Simulation summary

Task: estimate the r²SCAN+rVV10 result for Sn3O4 (tritin tetraoxide) (P2_1/c, #14) (at 300 kelvin).
Answer: phonon thermal conductivity along the a axis 2.9 W/mK, κ_L,b 9.9 W/mK and lattice thermal conductivity along the c axis 13 W/mK

Q: What does r²SCAN+U give for CdVO3 (Pnma, #62)?
A: The Cd-projected mean phonon frequency is 122 1/cm, the V-projected mean phonon frequency is 368 1/cm and the O-projected mean phonon frequency is 425 1/cm.

Task: estimate the r²SCAN+U result for BaTb2NiO5 (Immm, #71) (at 300 kelvin).
Answer: phonon thermal conductivity along the a axis 4.1 W/mK, κ_L,b 3.3 W/mK and lattice thermal conductivity along the c axis 2.6 W/mK

Q: What does r²SCAN+rVV10 give for Cs2P2Se6 (Immm, #71) (at 300 kelvin)?
A: The lattice component of thermal conductivity (κ_l) is 0.60 W/mK, the isotopically pure lattice thermal conductivity is 0.60 W/mK, the κ_ph with boundary scattering for 100 nm grains is 0.52 W/mK, the lattice thermal diffusivity is 0.50 mm²/s, the heat capacity at constant volume (C_v) is 1.19 MJ/(m³ K) and the anharmonic phonon line width in % of frequency (heat-capacity-weighted average) is 4.2.

Task: estimate the HSE06 + SOC result for electrons in SrCuNb2O6F (I-4m2, #119).
Answer: maximum PF/τ at 300 K 11 ×10¹⁰ W/(m K² s), maximum PF/τ at 600 K 22 ×10¹⁰ W/(m K² s) and maximum PF/τ at 900 K 33 ×10¹⁰ W/(m K² s)

Q: What does r2SCAN give for Ca2HfO4 (Pbam, #55) (at 300 kelvin)?
A: The κ-weighted median phonon group velocity for transport along the most conductive direction is 3.0 km s⁻¹ and the median τ of heat-carrying phonons along the κ_max direction is 6.2 ps.

Q: What does r²SCAN+rVV10 give for AgCdAlTe3 (Cm, #8) (remark: without LO-TO splitting)?
A: The maximum zone-center phonon frequency (no LO-TO splitting) is 332 1/cm.

Q: What does r²SCAN + SOC give for antifluorite dimagnesium plumbide (remark: The undoped crystal's own electrons and holes change the coefficient by 10 μV/K or more up to 10²⁰ per cm³ at 300 K, up to 10²⁰ at 600 K and up to 10²⁰ at 900 K, and the second set's often at heavier doping and lower temperature too. Those values, of which some even have their sign reversed, hang on the overlap, and on giving electrons and holes the same relaxation time. r2SCAN can close a real gap. HSE06 gives these bands no gap)?
A: The ratio of electrical conductivity to relaxation time at 300 K without doping is 16 ×10¹⁸ per Ω m s, the ratio of electrical conductivity to relaxation time at 600 K without doping is 22 ×10¹⁸ per Ω m s and the ratio of electrical conductivity to relaxation time at 900 K without doping is 29 ×10¹⁸ per Ω m s.

Task: estimate the r2SCAN result for Mn2GaCr3S8 (R-3m, #166) (at 600 kelvin).
Answer: 100 × F_cubic/F_harmonic at classical thermal displacements 24, 100 × τ_4ph⁻¹/τ_total⁻¹ for heat-carrying modes 9 and percentage of lattice thermal conductivity from wave-like tunnelling 6

Task: estimate the r²SCAN + SOC result for CsAuTe (Pmma, #51).
Answer: relaxation-time-normalized electrical conductivity of the undoped crystal parallel to the a axis at 900 K 0.0032 ×10¹⁸ per Ω m s, intrinsic electrical conductivity in the b direction divided by the relaxation time at 900 K 0.0011 ×10¹⁸ per Ω m s and intrinsic electrical conductivity in the c direction divided by the relaxation time at 900 K 0.00077 ×10¹⁸ per Ω m s

Q: What does r²SCAN+rVV10 give for NaHoSe2 (R-3m, #166) (at 300 kelvin)?
A: The phonon thermal conductivity along the a axis is 4.8 W/mK, the κ_L,b is 4.8 W/mK and the lattice thermal conductivity along the c axis is 1.7 W/mK.

Q: What does r2SCAN give for K2RhF6 (potassium hexafluororhodate(IV)) (P-3m1, #164)?
A: The high-frequency edge of the phonon DOS is 638 1/cm, the highest LO phonon frequency at Γ is 636 1/cm, the phonon band center is 240 1/cm, the first-moment Debye temperature is 461 K, the widest phononic band gap is 98 1/cm and the zero-point energy is 44.6 meV per atom.

Q: What does r2SCAN give for VIrSn (F-43m, #216)?
A: The highest longitudinal-optic (LO) polar mode frequency is 249 1/cm.

Q: What does r2SCAN give for cubic double perovskite Sr2GaSbO6 (remark: has imaginary modes; without LO-TO splitting)?
A: The maximum zone-center phonon frequency (no LO-TO splitting) is 816 1/cm.

Task: estimate the r²SCAN+U result for BiCoO(AsO4) (P-1, #2).
Answer: rms displacement of As along the a axis at 298 K 0.081 Å, b-axis RMS displacement of As at 298 K 0.079 Å, rms displacement of As along c at 298 K 0.072 Å, rms displacement of O along the a axis at 298 K 0.098 Å, b-axis RMS displacement of O at 298 K 0.105 Å and rms displacement of O along c at 298 K 0.097 Å

Task: estimate the r²SCAN + SOC result for holes in SrCaYBiO6 (P-1).
Answer: Seebeck coefficient at 300 K and a carrier concentration of 1e+18 cm⁻³ 740 μV/K, Seebeck coefficient at 300 K and a carrier concentration of 1e+19 cm⁻³ 541 μV/K, Seebeck coefficient at 300 K and a carrier concentration of 1e+20 cm⁻³ 344 μV/K and Seebeck coefficient at 300 K and a carrier concentration of 1e+21 cm⁻³ 158 μV/K

Q: What does r2SCAN give for Sc4SeS2 (R-3m, #166)?
A: The dν/dP of the highest-wavenumber mode is 5.5 cm-1/GPa, the mode Grüneisen parameter γ of the highest optical phonon is 1.39, the minimum mode Grüneisen parameter for frequencies at or above 50 cm-1 is 1.2 and the K is 86 GPa.

Q: What does r²SCAN + SOC give for electrons in RbLi2(BH4)3 (P6_222, #180)?
A: The Seebeck coefficient at 600 K and a carrier concentration of 1e+18 cm⁻³ is -496 μV/K, the Seebeck coefficient at 600 K and a carrier concentration of 1e+19 cm⁻³ is -300 μV/K, the Seebeck coefficient at 600 K and a carrier concentration of 1e+20 cm⁻³ is -120 μV/K and the Seebeck coefficient at 600 K and a carrier concentration of 1e+21 cm⁻³ is -27 μV/K.

Q: What does r2SCAN give for Nd(OH)2Cl (neodymium dihydroxychloride) (P2_1/m, #11)?
A: The high-frequency edge of the phonon DOS is 3770 1/cm, the highest LO phonon frequency at Γ is 3770 1/cm, the phonon band center is 725 1/cm, the first-moment Debye temperature is 1391 K, the widest phononic band gap is 2948 1/cm and the zero-point energy is 134.9 meV per atom.

Task: estimate the r2SCAN result for CuGaAlO4 (P4122).
Answer: rms displacement of Cu along c at 298 K 0.074 Å, 298 K rms displacement ⟨u_⊥c²⟩^(1/2) of copper atoms 0.062 Å, rms displacement of Ga along c at 298 K 0.061 Å, 298 K rms displacement ⟨u_⊥c²⟩^(1/2) of gallium atoms 0.058 Å, rms displacement of Al along c at 298 K 0.069 Å and 298 K rms displacement ⟨u_⊥c²⟩^(1/2) of aluminum atoms 0.058 Å

Q: What does r²SCAN + SOC give for electrons in HfTiS6 (Pm) (remark: The undoped crystal's own electrons and holes change the coefficient by 10 μV/K or more up to 10¹⁹ per cm³ at 900 K, and the second set's often at heavier doping and lower temperature too. Those values hang on the gap, and on giving electrons and holes the same relaxation time. r2SCAN usually makes a gap too narrow. HSE06 gives these bands a gap of 1.46 eV)?
A: The Seebeck coefficient at 300 K and a carrier concentration of 1e+18 cm⁻³ is -557 μV/K, the Seebeck coefficient at 300 K and a carrier concentration of 1e+19 cm⁻³ is -360 μV/K, the Seebeck coefficient at 300 K and a carrier concentration of 1e+20 cm⁻³ is -172 μV/K and the Seebeck coefficient at 300 K and a carrier concentration of 1e+21 cm⁻³ is -45 μV/K.

Task: estimate the r2SCAN result for alpha-yttrium sulfofluoride.
Answer: rms displacement of Y along c at 298 K 0.075 Å, 298 K rms displacement ⟨u_⊥c²⟩^(1/2) of yttrium atoms 0.068 Å, rms displacement of S along c at 298 K 0.075 Å, 298 K rms displacement ⟨u_⊥c²⟩^(1/2) of sulfur atoms 0.073 Å, rms displacement of F along c at 298 K 0.084 Å and 298 K rms displacement ⟨u_⊥c²⟩^(1/2) of fluorine atoms 0.090 Å

Q: What does r2SCAN give for double perovskite Sr2DyRuO6?
A: The per-axis rms displacement of Sr atoms from equilibrium at 298 K is 0.088 Å, the per-axis rms displacement of Dy atoms from equilibrium at 298 K is 0.062 Å, the per-axis rms displacement of Ru atoms from equilibrium at 298 K is 0.053 Å and the per-axis rms displacement of O atoms from equilibrium at 298 K is 0.090 Å.

Q: What does r2SCAN give for huntite-type gadolinium aluminium borate?
A: The per-axis rms displacement of Gd atoms from equilibrium at 298 K is 0.072 Å, the per-axis rms displacement of Al atoms from equilibrium at 298 K is 0.059 Å, the per-axis rms displacement of B atoms from equilibrium at 298 K is 0.063 Å and the per-axis rms displacement of O atoms from equilibrium at 298 K is 0.072 Å.